Computed values

Formula & Space group & Method & Result & experiment \\
\hline
Tl$_3$PaSn$_2$S$_6$ & C2/m & r2SCAN+rVV10 shifted to the HSE06 gap & zero-frequency electronic refractive index 3.04; clamped-ion dielectric permittivity ε(∞) 9.23; index of refraction n for 589 nm light 3.60; long-wavelength refractive-index anisotropy 0.137; birefringence at a wavelength of 589 nm 0.278; photon energy at which the direct absorption coefficient reaches 1 μm⁻¹ 2.09 eV & - \\
Na$_2$AgAlP$_2$ & Ibam & r2SCAN shifted to the HSE06 gap & zero-frequency electronic refractive index 2.82; clamped-ion dielectric permittivity ε(∞) 7.95; index of refraction n for 589 nm light 3.22; long-wavelength refractive-index anisotropy 0.235; birefringence at a wavelength of 589 nm 0.377; photon energy at which the direct absorption coefficient reaches 1 μm⁻¹ 2.01 eV & - \\
Ca$_3$CoO$_6$ & C2 & r2SCAN+U shifted to the HSE06 gap & zero-frequency electronic refractive index 2.70; clamped-ion dielectric permittivity ε(∞) 7.26; index of refraction n for 589 nm light 3.73; long-wavelength refractive-index anisotropy 0.542; birefringence at a wavelength of 589 nm 1.537; photon energy at which the direct absorption coefficient reaches 1 μm⁻¹ 1.58 eV & - \\
Na$_2$BaCoV$_2$O$_8$ & P$\bar{3}$ & r2SCAN+U shifted to the HSE06 gap & zero-frequency electronic refractive index 1.98; clamped-ion dielectric permittivity ε(∞) 3.94; index of refraction n for 589 nm light 2.04; long-wavelength refractive-index anisotropy 0.034; birefringence at a wavelength of 589 nm 0.033; Abbe number (ν$_d$) 23 & - \\
ZnFeP$_2$O$_7$ & P$\bar{1}$ & r2SCAN+U shifted to the HSE06 gap & zero-frequency electronic refractive index 1.70; clamped-ion dielectric permittivity ε(∞) 2.90; index of refraction n for 589 nm light 1.72; long-wavelength refractive-index anisotropy 0.034; birefringence at a wavelength of 589 nm 0.036; Abbe number (ν$_d$) 57 & - \\
Cd$_2$PdO$_4$ & Pbam & r2SCAN shifted to the HSE06 gap & zero-frequency electronic refractive index 2.53; clamped-ion dielectric permittivity ε(∞) 6.40; index of refraction n for 589 nm light 2.73; long-wavelength refractive-index anisotropy 0.115; birefringence at a wavelength of 589 nm 0.145; photon energy at which the direct absorption coefficient reaches 1 μm⁻¹ 2.76 eV & - \\
LiRhO2 & Fd-3m & r2SCAN shifted to the HSE06 gap & zero-frequency electronic refractive index 2.36; clamped-ion dielectric permittivity ε(∞) 5.58; index of refraction n for 589 nm light 2.47; Abbe number (ν$_d$) 15; photon energy at which the direct absorption coefficient reaches 1 μm⁻¹ 3.53 eV; calculated E$_{onset}$ − E$_g$ 0.16 eV & - \\
CuAl$_3$P$_2$Se$_2$ & P$\bar{4}$m2 & r2SCAN shifted to the HSE06 gap & zero-frequency electronic refractive index 2.59; clamped-ion dielectric permittivity ε(∞) 6.70; index of refraction n for 589 nm light 2.76; long-wavelength refractive-index anisotropy 0.053; birefringence at a wavelength of 589 nm 0.068; photon energy at which the direct absorption coefficient reaches 1 μm⁻¹ 2.62 eV & - \\
PbPu(BO$_3$)$_2$ & R$\bar{3}$ & r2SCAN shifted to the HSE06 gap & zero-frequency electronic refractive index 1.97; clamped-ion dielectric permittivity ε(∞) 3.89; index of refraction n for 589 nm light 2.04; long-wavelength refractive-index anisotropy 0.058; birefringence at a wavelength of 589 nm 0.065; photon energy at which the direct absorption coefficient reaches 1 μm⁻¹ 2.72 eV & - \\
KGd$_2$NbO$_6$ & C2/m & r2SCAN shifted to the HSE06 gap & zero-frequency electronic refractive index 1.97; clamped-ion dielectric permittivity ε(∞) 3.90; index of refraction n for 589 nm light 2.01; long-wavelength refractive-index anisotropy 0.017; birefringence at a wavelength of 589 nm 0.020; Abbe number (ν$_d$) 39 & - \\
Li$_2$CaEuF$_8$ & I$\bar{4}$ & r2SCAN shifted to the HSE06 gap & zero-frequency electronic refractive index 2.75; clamped-ion dielectric permittivity ε(∞) 7.56; index of refraction n for 589 nm light 1.24; long-wavelength refractive-index anisotropy 0.828; birefringence at a wavelength of 589 nm 0.288; photon energy at which the direct absorption coefficient reaches 1 μm⁻¹ 0.52 eV & - \\
Y$_2$S$_3$ & C2/m & r2SCAN+rVV10 shifted to the HSE06 gap & zero-frequency electronic refractive index 2.35; clamped-ion dielectric permittivity ε(∞) 5.51; index of refraction n for 589 nm light 2.49; long-wavelength refractive-index anisotropy 0.040; birefringence at a wavelength of 589 nm 0.042; photon energy at which the direct absorption coefficient reaches 1 μm⁻¹ 3.31 eV & Y2S3 (P21/m): refractive index = 2.61 (at 589 nm) \\
C$_{11}$H$_{11}$F$_5$O$_3$S & P$\bar{1}$ & r2SCAN+rVV10 shifted to the HSE06 gap & zero-frequency electronic refractive index 1.78; clamped-ion dielectric permittivity ε(∞) 3.17; index of refraction n for 589 nm light 1.88; long-wavelength refractive-index anisotropy 0.587; birefringence at a wavelength of 589 nm 0.795; photon energy at which the direct absorption coefficient reaches 1 μm⁻¹ 3.36 eV & - \\
CrPS4 & C2/m & r2SCAN+rVV10 shifted to the HSE06 gap & zero-frequency electronic refractive index 3.20; clamped-ion dielectric permittivity ε(∞) 10.2; index of refraction n for 589 nm light 3.74; long-wavelength refractive-index anisotropy 0.683; birefringence at a wavelength of 589 nm 1.375; photon energy at which the direct absorption coefficient reaches 1 μm⁻¹ 0.85 eV & - \\
Sr6NbO8 & Fm-3m & r2SCAN shifted to the HSE06 gap & zero-frequency electronic refractive index 1.96; clamped-ion dielectric permittivity ε(∞) 3.83; index of refraction n for 589 nm light 1.96; photon energy at which the direct absorption coefficient reaches 1 μm⁻¹ 1.49 eV; calculated E$_{onset}$ − E$_g$ 0.16 eV; photon energy at which the direct absorption coefficient reaches 10 μm⁻¹ 2.03 eV & - \\
CsO$_2$ & C2/m & r2SCAN shifted to the HSE06 gap & zero-frequency electronic refractive index 1.70; clamped-ion dielectric permittivity ε(∞) 2.89; index of refraction n for 589 nm light 1.99; long-wavelength refractive-index anisotropy 0.318; birefringence at a wavelength of 589 nm 0.601; photon energy at which the direct absorption coefficient reaches 1 μm⁻¹ 2.49 eV & - \\
C$_{14}$H$_{14}$Cl$_2$N$_2$OZn & P$\bar{1}$ & r2SCAN+rVV10 shifted to the HSE06 gap & zero-frequency electronic refractive index 1.88; clamped-ion dielectric permittivity ε(∞) 3.53; index of refraction n for 589 nm light 2.04; long-wavelength refractive-index anisotropy 0.577; birefringence at a wavelength of 589 nm 0.888; photon energy at which the direct absorption coefficient reaches 1 μm⁻¹ 2.81 eV & - \\
Sr$_4$Ta$_2$O$_9$ & P6$_3$/m & r2SCAN shifted to the HSE06 gap & zero-frequency electronic refractive index 1.86; clamped-ion dielectric permittivity ε(∞) 3.46; index of refraction n for 589 nm light 1.89; long-wavelength refractive-index anisotropy 0.078; birefringence at a wavelength of 589 nm 0.084; Abbe number (ν$_d$) 42 & - \\
ordered Rb$_{0.25}$K$_{0.5}$Na$_{0.25}$Br & Cmcm & r2SCAN+rVV10 shifted to the HSE06 gap & zero-frequency electronic refractive index 1.60; clamped-ion dielectric permittivity ε(∞) 2.57; index of refraction n for 589 nm light 1.63; long-wavelength refractive-index anisotropy 0.007; birefringence at a wavelength of 589 nm 0.007; Abbe number (ν$_d$) 37 & - \\
Na$_3$ScNp$_2$Se$_6$ & C2/m & r2SCAN+rVV10 shifted to the HSE06 gap & zero-frequency electronic refractive index 2.62; clamped-ion dielectric permittivity ε(∞) 6.84; index of refraction n for 589 nm light 3.03; long-wavelength refractive-index anisotropy 0.469; birefringence at a wavelength of 589 nm 0.865; photon energy at which the direct absorption coefficient reaches 1 μm⁻¹ 1.70 eV & - \\
SeS & P2$_1$2$_1$2$_1$ & r2SCAN+rVV10 shifted to the HSE06 gap & zero-frequency electronic refractive index 2.60; clamped-ion dielectric permittivity ε(∞) 6.78; index of refraction n for 589 nm light 2.91; long-wavelength refractive-index anisotropy 0.275; birefringence at a wavelength of 589 nm 0.377; photon energy at which the direct absorption coefficient reaches 1 μm⁻¹ 2.31 eV & - \\
HP3-SiS$_2$ & - & r2SCAN shifted to the HSE06 gap & zero-frequency electronic refractive index 2.25; clamped-ion dielectric permittivity ε(∞) 5.06; index of refraction n for 589 nm light 2.33; long-wavelength refractive-index anisotropy 0.057; birefringence at a wavelength of 589 nm 0.058; Abbe number (ν$_d$) 22 & - \\
FrNaF$_2$ & P4/nmm & r2SCAN shifted to the HSE06 gap+SOC & zero-frequency electronic refractive index 1.52; clamped-ion dielectric permittivity ε(∞) 2.32; index of refraction n for 589 nm light 1.54; long-wavelength refractive-index anisotropy 0.008; birefringence at a wavelength of 589 nm 0.008; Abbe number (ν$_d$) 70 & - \\
SrBi$_4$Si$_3$O$_{13}$ & P6$_3$ & r2SCAN shifted to the HSE06 gap & zero-frequency electronic refractive index 2.03; clamped-ion dielectric permittivity ε(∞) 4.11; index of refraction n for 589 nm light 2.08; long-wavelength refractive-index anisotropy 0.042; birefringence at a wavelength of 589 nm 0.050; Abbe number (ν$_d$) 29 & - \\
PbSnV$_2$O$_8$ & C2/m & r2SCAN shifted to the HSE06 gap & zero-frequency electronic refractive index 2.03; clamped-ion dielectric permittivity ε(∞) 4.14; index of refraction n for 589 nm light 2.10; long-wavelength refractive-index anisotropy 0.126; birefringence at a wavelength of 589 nm 0.135; Abbe number (ν$_d$) 23 & - \\
Ca(XeF$_2$)$_4$(AsF$_6$)$_2$ & P2$_1$ & r2SCAN+rVV10 shifted to the HSE06 gap & zero-frequency electronic refractive index 1.55; clamped-ion dielectric permittivity ε(∞) 2.41; index of refraction n for 589 nm light 1.57; long-wavelength refractive-index anisotropy 0.068; birefringence at a wavelength of 589 nm 0.073; Abbe number (ν$_d$) 43 & - \\
C$_4$H$_{12}$Br$_4$CuN$_2$ & C2/c & r2SCAN+rVV10 shifted to the HSE06 gap & zero-frequency electronic refractive index 1.79; clamped-ion dielectric permittivity ε(∞) 3.21; index of refraction n for 589 nm light 2.13; long-wavelength refractive-index anisotropy 0.125; birefringence at a wavelength of 589 nm 0.415; photon energy at which the direct absorption coefficient reaches 1 μm⁻¹ 2.11 eV & - \\
NaTl2PaBr8 & P2/m & r2SCAN+rVV10 shifted to the HSE06 gap & zero-frequency electronic refractive index 1.98; clamped-ion dielectric permittivity ε(∞) 3.90; index of refraction n for 589 nm light 2.15; long-wavelength refractive-index anisotropy 0.124; birefringence at a wavelength of 589 nm 0.199; photon energy at which the direct absorption coefficient reaches 1 μm⁻¹ 2.29 eV & - \\
CaIn$_2$SnBr$_6$ & R3 & r2SCAN+rVV10 shifted to the HSE06 gap & zero-frequency electronic refractive index 2.11; clamped-ion dielectric permittivity ε(∞) 4.46; index of refraction n for 589 nm light 2.22; long-wavelength refractive-index anisotropy 0.050; birefringence at a wavelength of 589 nm 0.055; Abbe number (ν$_d$) 13 & - \\
C8H4Br3N & P21/c & r2SCAN+rVV10 shifted to the HSE06 gap & zero-frequency electronic refractive index 1.91; clamped-ion dielectric permittivity ε(∞) 3.65; index of refraction n for 589 nm light 1.98; long-wavelength refractive-index anisotropy 0.411; birefringence at a wavelength of 589 nm 0.475; Abbe number (ν$_d$) 18 & - \\
Na$_2$Ba$_2$BiSb & P$\bar{6}$m2 & r2SCAN shifted to the HSE06 gap+SOC & zero-frequency electronic refractive index 3.12; clamped-ion dielectric permittivity ε(∞) 9.71; index of refraction n for 589 nm light 3.54; long-wavelength refractive-index anisotropy 0.058; birefringence at a wavelength of 589 nm 0.131; photon energy at which the direct absorption coefficient reaches 1 μm⁻¹ 1.00 eV & - \\
Tl$_3$Cr$_2$O$_8$ & R$\bar{3}$m & r2SCAN+rVV10 shifted to the HSE06 gap & zero-frequency electronic refractive index 2.79; clamped-ion dielectric permittivity ε(∞) 7.81; index of refraction n for 589 nm light 2.61; long-wavelength refractive-index anisotropy 0.294; birefringence at a wavelength of 589 nm 0.275; photon energy at which the direct absorption coefficient reaches 1 μm⁻¹ 0.91 eV & - \\